Q: What does transition-state theory on r2SCAN+rVV10 give for the reaction [C5H7O2]* + Mo(MeCp)(CO)2(NO) → [C5H7O2]Mo(MeCp)(CO)(NO)* + CO (Mo(MeCp)(CO)2(NO) = dicarbonyl(methylcyclopentadienyl)(nitrosyl)molybdenum) at a full inhibitor layer of acetylacetone (enol) (bound by Hacac → C5H7O2* + ½ H2; 3.4 per nm²), less one molecule per cell, on clean TiN(100) (1.78 nm² cell, gas at 10 Pa) (remark: not checked against measurements; an unconfirmed saddle; other bonds change too; with estimated vibrations)?
A: The log10 of the net rate per site in s⁻¹ at 150 °C, for this reaction in the absence of competing ones is -20.1.

Q: What does r2SCAN+rVV10 give for the reaction Ru(tmm)(CO)3 → Ru(tmm)(CO)2* + CO* (Ru(tmm)(CO)3 = tricarbonyl(trimethylenemethane)ruthenium) at a full inhibitor layer of butyl(dimethylamino)dimethylsilane (bound by SiMe2(nBu)(NMe2) → SiC8H20N* + ½ H2; 1.9 per nm²) on clean ruthenium (0001) surface (1.57 nm² cell) (remark: not checked against measurements; the inhibitors move aside, over an unknown barrier; the top may be a constrained point on the way into the layer)?
A: The transition-state energy referenced to the reactants at infinite separation is -0.08 eV and the inhibitor-induced shift in transition-state energy (inhibited minus uninhibited surface, each at its best site) is 3.86 eV.

Task: estimate the optB88-vdW//r2SCAN+rVV10 result for the reaction [C6H6N]* + Ru(EtCp)2 → EtCp* + [C6H6N]Ru(EtCp) (Ru(EtCp)2 = bis(ethylcyclopentadienyl)ruthenium) at a full inhibitor layer of aniline (bound by aniline + OH* → C6H6N* + H2O; 4.6 per nm²), less one molecule per cell, on hydroxylated m-HfO2(-111) (2.3 terminal OH/nm², 2.3 bridging OH/nm²) (1.31 nm² cell) (remark: not checked against measurements; from a constrained structure, not a true saddle).
Answer: transition-state energy referenced to the reactants at infinite separation 5.55 eV and reaction barrier from the adsorbed state 6.58 eV

Task: estimate the rev-vdW-DF2//r2SCAN+rVV10 result for bis(ethylcyclopentadienyl)ruthenium adsorbed on a full inhibitor layer of butanethiol (bound by BuSH → C4H9S* + H*; 0.7 per nm²) on amorphous SiO2 after drying, with exposed, strained Si and a free OH coverage of 1.4 per nm² (1.45 nm² cell) (remark: not checked against measurements; one patch of a glass that a learned potential made; the slab has a lower form).
Answer: molecular adsorption energy (negative if bound) -0.82 eV

Task: estimate the r2SCAN+rVV10 result for the reaction [C2H3O2]* + HfCl4 → Cl* + [C2H3O2]HfCl3* at a full inhibitor layer of acetic acid (bound by AcOH → C2H3O2* + ½ H2; 5.2 per nm²) on bare cubic TaN(100), distorted (1.54 nm² cell) (remark: the ideal slab's distortion is peculiar to this cell).
Answer: Bader charge on the reacting Ta atom in the transition state 2.03 e, Bader charge on the reacting O atom in the transition state -1.27 e, Bader charge on the reacting Hf atom in the transition state 2.41 e and Bader charge on the reacting Cl atom in the transition state -0.56 e

Task: estimate the transition-state theory on rev-vdW-DF2//r2SCAN+rVV10 result for the reaction Ru(tmm)(CO)3 → Ru(tmm)(CO)2* + CO* (Ru(tmm)(CO)3 = tricarbonyl(trimethylenemethane)ruthenium) on clean copper (100) surface (1.01 nm² cell, gas at 10 Pa) (remark: this method missed its lab check on sticking probabilities; a higher saddle may lie on the way; the adsorbed molecule has a nearly broken bond; the product can fall back, so it assumes a further step that takes 1 s).
Answer: log10 of the net rate per site in s⁻¹ at 150 °C, for this reaction in the absence of competing ones 1.6, log10 of the net rate per site in s⁻¹ at 250 °C, for this reaction in the absence of competing ones 1.0, log10 of the net rate per site in s⁻¹ at 350 °C, for this reaction in the absence of competing ones -1.1 and log10 of the net rate per site in s⁻¹ at 450 °C, for this reaction in the absence of competing ones -2.7

Task: estimate the transition-state theory on r2SCAN+rVV10 result for the reaction Hf(MeCp)2Me(OMe) → Hf(MeCp)2(OMe)* + Me* (Hf(MeCp)2Me(OMe) = methoxo(methyl)bis(methylcyclopentadienyl)hafnium) at a full inhibitor layer of butanethiol (bound by BuSH → C4H9S* + ½ H2; 6.1 per nm²) on bare W(110) (1.48 nm² cell, gas at 10 Pa) (remark: not checked against measurements; from a constrained structure, not a true saddle; the final products' energy is unknown; with estimated vibrations).
Answer: log10 of the net rate per site in s⁻¹ at 150 °C, for this reaction in the absence of competing ones -89.1, log10 of the net rate per site in s⁻¹ at 250 °C, for this reaction in the absence of competing ones -73.1 and log10 of the net rate per site in s⁻¹ at 350 °C, for this reaction in the absence of competing ones -62.2